Simulation summary

Within AM05, the (311) bcc strontium surface (thickness t = 9.4 Å) (remark: doubtful: it includes the strain energy of another functional's geometry) is found to have a γ_surf of 0.66 J m-2.
The (0001) surface of ZnAg3 [P63/mmc] (9.3 Å film) was studied in r²SCAN, where its γ_surf equals 0.89 J m-2.
Within GGA-PBEsol, the (010) monoclinic Nb1 Ta2 Te6 surface [C2/m] (thickness t = 3.6 Å) is found to have a γ_surf of 0.63 J m-2.
the (10-10) rhombohedral C2 Ta1 Y1 surface [R-3m] (thickness t = 3.8 Å) was studied in PET-OMAD-S (machine-learned potential), where its γ_surf equals 2.76 J m-2.
the (001) orthorhombic Mo2 W1 surface [Fmmm] (thickness t = 20.2 Å) was studied in LDA (VWN) (remark: doubtful: it includes the strain energy of another functional's geometry), where its γ_surf equals 3.32 J m-2.
Within GGA-PBE, the (100) perovskite calcium ruthenium trioxide surface (thickness t = 11.1 Å) (remark: doubtful: it includes the strain energy of another functional's geometry) is found to have a γ_surf of 1.25 J m-2.
Within r²SCAN, the (100) surface of MnP-type PdSi [Pnma] (5.6 Å film) (remark: doubtful: it includes the strain energy of another functional's geometry) is found to have a γ_surf of 1.62 J m-2.
The (010) surface of Ta2VC3 [Immm] (8.7 Å film) was studied in GGA-PBE (remark: doubtful: it includes the strain energy of another functional's geometry), where its γ_surf equals 1.34 J m-2.
Within PET-OMat-S (machine-learned potential), the (100) surface of MnFePdNi [Ama2] (4.3 Å film) is found to have a γ_surf of 1.55 J m-2.
Within MACE-MPA-0 (machine-learned potential), the (11-20) trigonal ordered AlP0.5As0.5 surface [P3m1] (thickness t = 6.0 Å) is found to have a γ_surf of 0.66 J m-2.
the (110) tetragonal ordered Hf0.5Ti0.5O2 surface [I4_1md] (thickness t = 7.1 Å) was studied in GGA-PBEsol, where its γ_surf equals 1.13 J m-2.
the (110) tetragonal Cr1 N2 Ti1 surface [P4/mmm] (thickness t = 8.3 Å) was studied in SevenNet-0 (machine-learned potential), where its γ_surf equals 0.81 J m-2.
the (11-20) trigonal Al6 Co1 Ni1 Ru1 surface [P3m1] (thickness t = 4.0 Å) was studied in PET-OMat-S (machine-learned potential), where its γ_surf equals 1.38 J m-2.
the (10-10) wurtzite mercury telluride surface (thickness t = 16.0 Å) was studied in GGA-PBEsol, where its γ_surf equals 0.16 J m-2.
Within GGA-PBE, the (100) orthorhombic Cr1 Ge1 Te2 surface [Pnnm] (thickness t = 6.8 Å) is found to have a γ_surf of 0.30 J m-2.
Within GGA-PBE, the (11-20) delafossite PtCoO2 surface (thickness t = 8.6 Å) is found to have a γ_surf of 1.54 J m-2.
the (100) monoclinic Al1 Pb1 surface [C2/m] (thickness t = 21.1 Å) was studied in BLYP (remark: doubtful: it includes the strain energy of another functional's geometry), where its γ_surf equals 0.07 J m-2.
Within optB88-vdW, the (11-20) surface of Pb2SSe [R-3m] (4.3 Å film) (remark: doubtful: it includes the strain energy of another functional's geometry) is found to have a γ_surf of 0.34 J m-2.
Within WC, the (110) aluminum antimonide surface (thickness t = 17.4 Å) (remark: doubtful: it includes the strain energy of another functional's geometry) is found to have a γ_surf of 0.64 J m-2.
The (11-20) surface of Pb3C2Ge [P3m1] (6.0 Å film) was studied in PET-MAD-S 1.6 (machine-learned potential), where its γ_surf equals -0.09 J m-2.
Within GGA-PBEsol, the (100) surface of MgCdF4 [Cmmm] (10.4 Å film) is found to have a γ_surf of 0.64 J m-2.
the (100) D022 tantalum trialuminide surface (thickness t = 5.8 Å) was studied in EAM (force field), where its γ_surf equals 1.06 J m-2.
Within PBEsol+D3, the (0001) trigonal tin dioxide surface [P3_221] (thickness t = 10.4 Å) (remark: doubtful: it includes the strain energy of another functional's geometry) is found to have a γ_surf of 0.69 J m-2.
Within SevenNet-l3i5 (machine-learned potential), the (001) orthorhombic Ti1 W2 surface [Fmmm] (thickness t = 20.0 Å) is found to have a γ_surf of 2.94 J m-2.
the (11-20) rhombohedral C1 Hf1 N1 Zr1 surface [R3m] (thickness t = 4.9 Å) was studied in GGA-PBEsol, where its γ_surf equals 3.50 J m-2.
Within DFT-LDA, the (100) monoclinic niobium diarsenide surface [C2/m] (thickness t = 8.2 Å) (remark: doubtful: it includes the strain energy of another functional's geometry) is found to have a γ_surf of 1.68 J m-2.
Within PET-OMat-S (machine-learned potential), the (11-20) rhombohedral Fe1 Pt1 Si4 surface [R-3m] (thickness t = 3.8 Å) is found to have a γ_surf of 1.34 J m-2.
The (10-10) surface of AgHF2 [R-3m] (8.9 Å film) was studied in PBE+D4 (remark: doubtful: it includes the strain energy of another functional's geometry), where its γ_surf equals 0.36 J m-2.
Within GGA-PBEsol, the (100) orthorhombic ordered In0.4Ga0.2Al0.4Sb surface [Imm2] (thickness t = 6.8 Å) (remark: doubtful: it includes the strain energy of another functional's geometry) is found to have a γ_surf of 0.58 J m-2.
Within GGA-PBE, the (100) monoclinic Rh5 Ru1 surface [C2/m] (thickness t = 11.3 Å) (remark: doubtful: it includes the strain energy of another functional's geometry) is found to have a γ_surf of 2.29 J m-2.
the (11-20) high-pressure rhombohedral KO3Cl surface (thickness t = 11.4 Å) was studied in GGA-PBEsol, where its γ_surf equals 0.13 J m-2.
Within DFT-LDA, the (11-20) θ-tantalum nitride surface (thickness t = 13.2 Å) (remark: doubtful: it includes the strain energy of another functional's geometry) is found to have a γ_surf of 3.63 J m-2.